Computed values

r2SCAN on PBEsol geometries predicts that substitutional Ni on the Mo site at the 1/2⟨111⟩ 71° mixed dislocation in molybdenum (Mo) [Im-3m, cubic] (b = 1/2⟨111⟩, line direction ⟨111⟩, slip plane (110), defect spacing of 8.1 Å along the line) (remark: this method missed its lab check in other metals) has a defect–dislocation binding energy, positive for attraction of 1.42 eV.